DFT results

When ordered Sn0.1Ge0.3Si0.6 (space group Imm2, #44) ((100)-plane biaxial strain: +3%) is calculated with GFN1-xTB (tight binding), the frequency of the lowest Γ-point optical mode (negative values denote imaginary frequencies) is 46.31 1/cm.
When C1 Cu1 S2 Ta2 (space group P3m1, #156) is calculated with PET-OMAD-S (machine-learned potential), the frequency of the lowest Γ-point optical mode (negative values denote imaginary frequencies) is 75.46 1/cm.
When YHBrI (space group P63mc) is calculated with vdW-DF, the frequency of the lowest Γ-point optical mode (negative values denote imaginary frequencies) is 13.00 1/cm.
When S1 Se2 Sn1 Te1 Zn3 (space group Cm, #8) is calculated with DFT-HSE06, the frequency of the lowest Γ-point optical mode (negative values denote imaginary frequencies) is 62.64 1/cm.
When Hg3 Mg3 Se5 Te1 (space group P3m1, #156) is calculated with DFT-PBEsol, the frequency of the lowest Γ-point optical mode (negative values denote imaginary frequencies) is 15.45 1/cm.
When Al2 Mg6 N1 (space group Fm-3m, #225) (with the lattice vectors of Mg6In2N) is calculated with PET-OMAD-S (machine-learned potential), the frequency of the lowest Γ-point optical mode (negative values denote imaginary frequencies) is 99.59 1/cm.
When F2 Mn2 O1 Sr2 Te2 (space group I4/mmm, #139) is calculated with DFT-HSE06, the frequency of the lowest Γ-point optical mode (negative values denote imaginary frequencies) is 71.71 1/cm.
When Pt1 Sb1 Zn1 (space group F-43m, #216) is calculated with PET-MAD-S 1.6 (machine-learned potential), the frequency of the lowest Γ-point optical mode (negative values denote imaginary frequencies) is 129.3 1/cm.
We ran DFT-PBEsol on ordered Mg1.75Zn0.25Si (space group P-43m, #215) and found that its frequency of the lowest Γ-point optical mode (negative values denote imaginary frequencies) is 100.7 1/cm.
We ran DFT-PBEsol on Ca1 I4 Tl2 (space group C2/m, #12) (external pressure of 1 GPa) and found that its frequency of the lowest Γ-point optical mode (negative values denote imaginary frequencies) is 22.73 1/cm, its direction-averaged optical dielectric constant is 5.599 and its n_avg (long-wavelength limit, mean over directions) is 2.366.
We ran DFT-PBEsol on S3 Te4 Zn7 (space group Imm2, #44) and found that its frequency of the lowest Γ-point optical mode (negative values denote imaginary frequencies) is 36.62 1/cm.
We ran PET-MAD-S 1.6 (machine-learned potential) on Ge1 In1 La2 (space group P4/mmm, #123) and found that its frequency of the lowest Γ-point optical mode (negative values denote imaginary frequencies) is 52.03 1/cm.
We ran DFT-HSE06 on Cu2 Ge1 O4 (space group C2/c, #15) (+2.4% strain applied along the [100] axis) and found that its frequency of the lowest Γ-point optical mode (negative values denote imaginary frequencies) is 116.8 1/cm.
We ran PET-MAD-S 1.6 (machine-learned potential) on Si3Ge2Sn (space group I-4m2) (-1.2% uniaxial strain along [001]) and found that its frequency of the lowest Γ-point optical mode (negative values denote imaginary frequencies) is 70.85 1/cm, its isotropic average of the lattice thermal conductivity tensor at 300 K is 26.23 W m⁻¹ K⁻¹, its κL perpendicular to c at 300 K is 31.63 W m⁻¹ K⁻¹ and its average lattice thermal conductivity of the isotopically pure crystal at 300 K is 28.95 W m⁻¹ K⁻¹.
We ran HISS on C (space group Fd-3m, #227) (+1.12% [001]/[110] shear strain) and found that its frequency of the lowest Γ-point optical mode (negative values denote imaginary frequencies) is 1417 1/cm.
When Cs1 Mg1 Sb3 Zn3 (space group Pmm2, #25) is calculated with DFT-PBEsol, the frequency of the lowest Γ-point optical mode (negative values denote imaginary frequencies) is -27.39 1/cm.
We ran SOGGA on C1 Hf3 N3 Ti1 (space group Pm-3m, #221) and found that its frequency of the lowest Γ-point optical mode (negative values denote imaginary frequencies) is 153.1 1/cm.
When KCuC2 (space group P4/mmm) is calculated with SG4, the frequency of the lowest Γ-point optical mode (negative values denote imaginary frequencies) is 58.78 1/cm, the direction-averaged optical dielectric constant is 3.877 and the n_avg (long-wavelength limit, mean over directions) is 1.969.
We ran PET-OMAD-S (machine-learned potential) on Mg1 Pb3 Sn1 Te5 (space group R3m, #160) and found that its frequency of the lowest Γ-point optical mode (negative values denote imaginary frequencies) is 32.04 1/cm.
We ran DFT-PBEsol on Cu1 In1 S4 Si1 (space group I-4, #82) and found that its frequency of the lowest Γ-point optical mode (negative values denote imaginary frequencies) is 83.80 1/cm, its direction-averaged optical dielectric constant is 7.226 and its n_avg (long-wavelength limit, mean over directions) is 2.688.
When Ge2 Nb1 Si2 W1 (space group C2/m, #12) is calculated with DFT-PBEsol, the frequency of the lowest Γ-point optical mode (negative values denote imaginary frequencies) is 156.5 1/cm, the electron-phonon coupling constant λ is 0.230 and the mean free path le of conduction electrons at 300 K is 11.66 nm.
We ran MACE-MPA-0 (machine-learned potential) on Cu4 P1 (space group I4/m, #87) and found that its frequency of the lowest Γ-point optical mode (negative values denote imaginary frequencies) is 84.90 1/cm.
When L11 PtCu ((11-20)-plane biaxial strain: +4.5%, cell clamped out of plane) is calculated with DFT-HSE06, the frequency of the lowest Γ-point optical mode (negative values denote imaginary frequencies) is 79.48 1/cm.
We ran optB88-vdW on Hf1 Se1 Te1 (space group P3m1, #156) ((0001)-plane biaxial strain: +1%) and found that its frequency of the lowest Γ-point optical mode (negative values denote imaginary frequencies) is 85.67 1/cm.